DFT results

Within r2SCAN, SnSi2N4 (010) (space group P2_1/m) (thickness t = 6.1 Å) is found to have an average nearest-neighbor distance ⟨dNN⟩ of 1.716 Å, a film thickness (nucleus to nucleus) of 5.096 Å and a closest atom–atom distance of 1.606 Å.
Within PBEsol, the (110) surface of TiPd2Zn (space group P4/mmm) (6.8 Å film) is found to have an average nearest-neighbor distance ⟨dNN⟩ of 2.614 Å, a film thickness (nucleus to nucleus) of 4.779 Å and a closest atom–atom distance of 2.552 Å.
Within PBEsol, Ti4MoN5 (100) (space group C2/m) (thickness t = 4.3 Å) is found to have an average nearest-neighbor distance ⟨dNN⟩ of 1.935 Å, a film thickness (nucleus to nucleus) of 3.252 Å and a closest atom–atom distance of 1.902 Å.
Within PBE, Ca2Bi (100) (space group I4/mmm) (thickness t = 12.1 Å) is found to have an average nearest-neighbor distance ⟨dNN⟩ of 3.243 Å, a film thickness (nucleus to nucleus) of 10.45 Å and a closest atom–atom distance of 3.067 Å.
TaAs (100) (space group I4_1md) (thickness t = 6.9 Å) was studied in r2SCAN, where its average nearest-neighbor distance ⟨dNN⟩ equals 2.556 Å, its film thickness (nucleus to nucleus) equals 5.572 Å and its closest atom–atom distance equals 2.447 Å.
Within PBE, hexagonal ZnTe (10-10) (space group P6_3mc) (thickness t = 11.3 Å) is found to have an average nearest-neighbor distance ⟨dNN⟩ of 2.618 Å, a film thickness (nucleus to nucleus) of 9.253 Å and a closest atom–atom distance of 2.547 Å.
Within PBEsol, the (001) surface of Co (space group Fm-3m) (8.7 Å film) is found to have an average nearest-neighbor distance ⟨dNN⟩ of 2.426 Å, a film thickness (nucleus to nucleus) of 6.864 Å and a closest atom–atom distance of 2.418 Å.
Within PBEsol, ZnSnSb2 (001) (space group P-4m2) (thickness t = 18.8 Å) is found to have an average nearest-neighbor distance ⟨dNN⟩ of 2.870 Å, a film thickness (nucleus to nucleus) of 18.39 Å and a closest atom–atom distance of 2.822 Å.
Within r2SCAN, FeCo3 (111) (space group Pm-3m) (thickness t = 6.0 Å) is found to have an average nearest-neighbor distance ⟨dNN⟩ of 2.462 Å, a film thickness (nucleus to nucleus) of 4.013 Å and a closest atom–atom distance of 2.460 Å.
Within PBEsol, ordered Ta0.5Nb0.5As0.5P0.5 (010) (space group Imm2) (thickness t = 6.8 Å) is found to have an average nearest-neighbor distance ⟨dNN⟩ of 2.498 Å, a film thickness (nucleus to nucleus) of 5.577 Å and a closest atom–atom distance of 2.462 Å.
Mg2Cu2SnSb (100) (space group Pmn2_1) (thickness t = 8.7 Å) was studied in r2SCAN, where its average nearest-neighbor distance ⟨dNN⟩ equals 2.613 Å, its film thickness (nucleus to nucleus) equals 6.737 Å and its closest atom–atom distance equals 2.543 Å.
Within PBE, wurtzite CdTe (10-10) (thickness t = 16.1 Å) is found to have an average nearest-neighbor distance ⟨dNN⟩ of 2.826 Å, a film thickness (nucleus to nucleus) of 14.00 Å and a closest atom–atom distance of 2.740 Å.
Within PBE, antifluorite Na2Te (110) (thickness t = 7.8 Å) is found to have an average nearest-neighbor distance ⟨dNN⟩ of 3.100 Å, a film thickness (nucleus to nucleus) of 5.183 Å and a closest atom–atom distance of 3.076 Å.
A two-dimensional structure of TlAlBr4 (space group C2/m) (number of layers: 2) was studied in rev-vdW-DF2, where its average nearest-neighbor distance ⟨dNN⟩ equals 2.627 Å, its vertical distance between the top and bottom atoms equals 8.809 Å and its average layer-to-layer distance equals 5.680 Å.
Within PBEsol, a (11-20) thin film of VN (t ≈ 8 Å, outermost V atoms replaced with Ti) is found to have an average nearest-neighbor distance ⟨dNN⟩ of 2.002 Å, a vertical distance between the top and bottom atoms of 6.832 Å and a shortest interatomic distance between a substituted site and the remainder of the film of 1.948 Å.
Within PBEsol, InGa2AsSb2 (11-20) (space group P3m1) (thickness t = 4.3 Å) is found to have an average nearest-neighbor distance ⟨dNN⟩ of 2.547 Å, a film thickness (nucleus to nucleus) of 2.784 Å and a closest atom–atom distance of 2.443 Å.
Mg3P2 (11-20) (space group P-3m1) (thickness t = 12.4 Å) was studied in PBEsol, where its average nearest-neighbor distance ⟨dNN⟩ equals 2.554 Å, its film thickness (nucleus to nucleus) equals 10.52 Å and its closest atom–atom distance equals 2.499 Å.
Within PBEsol, the (11-20) surface of CuInSe2 (space group R3m) (6.1 Å film) is found to have an average nearest-neighbor distance ⟨dNN⟩ of 2.413 Å, a film thickness (nucleus to nucleus) of 4.508 Å and a closest atom–atom distance of 2.316 Å.
InB2Sb3 (100) (space group Imm2) (thickness t = 5.9 Å) was studied in PBE, where its average nearest-neighbor distance ⟨dNN⟩ equals 2.383 Å, its film thickness (nucleus to nucleus) equals 4.915 Å and its closest atom–atom distance equals 2.261 Å.
TaAl12 (001) (space group Im-3) (thickness t = 11.5 Å) was studied in PBE, where its average nearest-neighbor distance ⟨dNN⟩ equals 2.740 Å, its film thickness (nucleus to nucleus) equals 10.16 Å and its closest atom–atom distance equals 2.642 Å.
Within PBEsol, a (0001) thin film of HfSn2 (t ≈ 13 Å, outermost Sn atoms replaced with Pb) is found to have an average nearest-neighbor distance ⟨dNN⟩ of 2.943 Å, a vertical distance between the top and bottom atoms of 10.70 Å and a shortest interatomic distance between a substituted site and the remainder of the film of 3.159 Å.
Within r2SCAN, In3PAsSb (010) (space group Cm) (thickness t = 4.4 Å) is found to have an average nearest-neighbor distance ⟨dNN⟩ of 2.569 Å, a film thickness (nucleus to nucleus) of 3.293 Å and a closest atom–atom distance of 2.491 Å.
Within PBE+D3(BJ), a two-dimensional structure of Hf2ZrSe6 (space group P-31m) (number of layers: 2) is found to have an average nearest-neighbor distance ⟨dNN⟩ of 2.674 Å, a vertical distance between the top and bottom atoms of 9.272 Å and an average layer-to-layer distance of 6.091 Å.
Within PBEsol, the (001) surface of AuSn2 (space group I4/mmm) (19.4 Å film) is found to have an average nearest-neighbor distance ⟨dNN⟩ of 2.974 Å, a film thickness (nucleus to nucleus) of 16.61 Å and a closest atom–atom distance of 2.958 Å.
BiSbSe3 (100) (space group Pnma) (thickness t = 17.4 Å) was studied in PBEsol, where its average nearest-neighbor distance ⟨dNN⟩ equals 2.717 Å, its film thickness (nucleus to nucleus) equals 16.87 Å and its closest atom–atom distance equals 2.590 Å.
L10 NiFe (101) (thickness t = 6.2 Å) was studied in PBE, where its average nearest-neighbor distance ⟨dNN⟩ equals 2.483 Å, its film thickness (nucleus to nucleus) equals 4.042 Å and its closest atom–atom distance equals 2.481 Å.
Within PBEsol, the (100) surface of ZrNiSi2 (space group Pmn21) (7.7 Å film) is found to have an average nearest-neighbor distance ⟨dNN⟩ of 2.408 Å, a film thickness (nucleus to nucleus) of 6.026 Å and a closest atom–atom distance of 2.279 Å.
Within PBEsol, Cs2SnBrCl5 (100) (space group I4mm) (thickness t = 11.1 Å) is found to have an average nearest-neighbor distance ⟨dNN⟩ of 2.715 Å, a film thickness (nucleus to nucleus) of 10.79 Å and a closest atom–atom distance of 2.428 Å.
A two-dimensional structure of Ge2Si (space group I4/mmm) (1 layer thick) was studied in rev-vdW-DF2, where its average nearest-neighbor distance ⟨dNN⟩ equals 2.706 Å, its vertical distance between the top and bottom atoms equals 2.751 Å and its cell parameter a equals 3.295 Å.
The (001) surface of ferruccite (NaBF4) (space group Cmcm) (10.4 Å film) was studied in r2SCAN, where its average nearest-neighbor distance ⟨dNN⟩ equals 1.548 Å, its film thickness (nucleus to nucleus) equals 9.017 Å and its closest atom–atom distance equals 1.389 Å.
Within PBE, C2Si (11-20) (space group P3m1) (thickness t = 4.4 Å) is found to have an average nearest-neighbor distance ⟨dNN⟩ of 1.646 Å, a film thickness (nucleus to nucleus) of 3.264 Å and a closest atom–atom distance of 1.410 Å.
Within PBEsol, the (11-20) surface of Cd2PI (space group P3m1) (6.5 Å film) is found to have an average nearest-neighbor distance ⟨dNN⟩ of 2.557 Å, a film thickness (nucleus to nucleus) of 4.839 Å and a closest atom–atom distance of 2.424 Å.